Simulation summary

Sr₃CaSe₈ (strontium calcium selenide) [P2] / HSE06 hybrid DFT / calculated bandgap energy 1.4 eV